Task: estimate the transition-state theory with Eckart tunneling on PBE0-D3(BJ)//ωB97X-D3(BJ) result for the gas-phase reaction C6H5NH2 + Si(NH2)4 → NH3 + Si(NH2)3(NHC6H5) (second reactant: a molecular model of an amino group; surface modeled: silicon nitride) (remark: not checked against measurements).
Answer: common logarithm of the high-pressure limiting rate coefficient in cm³ molecule⁻¹ s⁻¹ at 100 °C -29.4, common logarithm of the high-pressure limiting rate coefficient in cm³ molecule⁻¹ s⁻¹ at 200 °C -26.5, common logarithm of the high-pressure limiting rate coefficient in cm³ molecule⁻¹ s⁻¹ at 300 °C -24.6 and common logarithm of the high-pressure limiting rate coefficient in cm³ molecule⁻¹ s⁻¹ at 400 °C -23.2

Task: estimate the PBEsol on HSE06 geometries result for interstitial N in wurtzite AlN (space group P63mc) (charge +1, spin 1, about Cs symmetry, nucleus: Al with 4 N at 1.84 to 1.90 Å, 1.9 Å from the atom with the most spin) (remark: the isotropic part lacks core polarization).
Answer: a_iso(²⁷Al) 26.8 MHz and ²⁷Al anisotropic hyperfine constant b (A∥ = a + 2b) 4.70 MHz

Q: What does DFT-r2SCAN give for Cl substituting for Si at the Σ3 (112)[1-10] symmetric tilt grain boundary in fluorite CoSi2 (substituting for Si 3.2 Å from the boundary plane, one solute atom per 1.04 nm²) (remark: not checked against measurements)?
A: The E_seg vs. substitutional solute in bulk CoSi2 (E_seg < 0: segregation favored) is -0.29 eV.

Q: What does r2SCAN+rVV10 give for polar orthorhombic (Pca21) Hf0.5Zr0.5O2 with Mg on 3.12% of the cation sites and compensating vacancies on 1.56% of the O sites (clamped to the polar phase's (001) plane at -1% biaxial strain, in its own lowest orientation, one quasi-random Zr16Hf15MgO63 cell)?
A: The effective coordination number of Mg is 5.6, the mean bond distance of Mg to its bonded neighbours is 2.102 Å, the effective coordination number of Hf is 6.7, the mean bond distance of Hf to its bonded neighbours is 2.120 Å, the effective coordination number of Zr is 6.7 and the mean bond distance of Zr to its bonded neighbours is 2.135 Å.

Task: estimate the DFT-r2SCAN result for a complex of the O self-interstitial and a Ga antisite on the Zn site in indium gallium zinc oxide (space group P2/m) (Ga and Zn ordered in rows, charge -1, C1 symmetry) (remark: further local modes may be missing).
Answer: average distance between the defect O atom and 2 neighboring Ga atoms 1.811 Å and total spin magnetic moment 0 μ_B

Task: estimate the r2SCAN+rVV10 result for atomic F adsorbed on bare C54-TiSi2(001) (coverage 0.64 per nm²) (remark: not checked against measurements; the thin slab distorts; the surface is metastable, as it has a lower form).
Answer: E_ads (negative for stable adsorption) -5.69 eV and adsorption energy referenced to half a gas-phase F2 molecule -4.83 eV

Task: estimate the ωB97M-V//ωB97X-D3(BJ) result for the gas-phase dissociative electron attachment e⁻ + Mg(OH)(OiPr) → Mg(OH)⁻ + OiPr (remark: not checked against measurements).
Answer: thermodynamic threshold energy at 0 K 2.94 eV

Task: estimate the DD-PBE0 on HSE06 geometries result for an Al atom occupying a Ti lattice site in tetragonal strontium titanium trioxide (space group I4/mcm) (charge 0, spin 1/2, about C1 symmetry, nucleus: O with 2 Ti at 1.91 to 2.04 Å and 2 Sr at 2.65 to 2.73 Å, 2.72 Å from the atom with the most spin) (remark: this charge is never the stable one; some of the distortion may be the host's own).
Answer: isotropic part of the ¹⁷O hyperfine tensor -6.86 MHz, b(¹⁷O) in A∥ = a + 2b -10.6 MHz, nuclear quadrupole coupling constant of ¹⁷O -1.45 MHz and ∫(ρ↑ − ρ↓) dV over the atom's Voronoi cell 0.063 electrons

Task: estimate the r2SCAN+rVV10 result for the reaction Hf(MeCp)2Me(OMe) → Hf(MeCp)2(OMe)* + Me* (Hf(MeCp)2Me(OMe) = methoxo(methyl)bis(methylcyclopentadienyl)hafnium) at a full inhibitor layer of (dimethylamino)trimethylsilane (bound by SiMe3(NMe2) → SiC5H14N* + ½ H2; 1.9 per nm²) on bare ruthenium(0001) (1.57 nm² cell) (remark: not checked against measurements; from a constrained structure, not a true saddle; the inhibitors move aside, over an unknown barrier; the top may be a constrained point on the way into the layer).
Answer: apparent activation energy relative to the separated reactants 0.52 eV, activation barrier relative to the adsorbed state 1.21 eV and ΔE_TS, inhibited minus uninhibited surface, each at its best site 2.23 eV

Task: estimate the transition-state theory on optB88-vdW//r2SCAN+rVV10 result for the reaction C2F3O2* + H* → CHF3 + CO2* at a full inhibitor layer of CF3COOH (bound by CF3COOH + NH2* → C2O2F3* + NH3; 3.4 per nm²) on amorphous Si3N4 with 4.3 NH2 and 4.3 NH per nm² (1.16 nm² cell) (remark: r2SCAN+rVV10 missed its lab check on layers' densities and losses; its edge-sharing tetrahedra may be unusually reactive; one patch of a glass that a learned potential made; the slab has a lower form).
Answer: Arrhenius activation energy E_a,f of the forward step, T = 250 °C 2.66 eV, log10[k₊ (s⁻¹)] for the forward reaction at 250 °C -11.9, log10 of the back-reaction rate constant in s⁻¹ at 250 °C -16.3, activation energy from the local Arrhenius slope for gaseous product desorption at 250 °C 0.42 eV and lg(k_des/s⁻¹) for gaseous product desorption, T = 250 °C 11.3

Q: What does HSE06 on r2SCAN+rVV10 geometries give for a substrate-free ZrO2 film with a thickness of 8 cation layers, cut parallel to the (011) plane of the polar Pca21 crystal (polar axis c, at +1.5% biaxial strain, bare, faces named by its polarization as cut) (remark: not checked against measurements; the film left that phase as it relaxed, and what it became depends on the search)?
A: The (E_slab − N·E_bulk)/(2A), with E_bulk at the same strain as the slab is 1.176 J/m2, the excess energy over the strain-free bulk monoclinic polymorph (P21/c) is 438.5 meV per cation and the difference in vacuum energy level, positively poled face minus negatively poled face is 0.01 eV.

Q: What does B2GP-PLYP-D3(BJ)//ωB97X-D3(BJ) give for gaseous PbH2 (name: lead dihydride) (remark: not checked against measurements)?
A: The first vertical ionization energy is 9.01 eV, the adiabatic ionization potential (cation consists of loosely bound fragments) is 6.58 eV, the electron affinity at the fixed neutral geometry is 0.94 eV, the AEA is 0.97 eV and the VDE of the anion is 0.97 eV.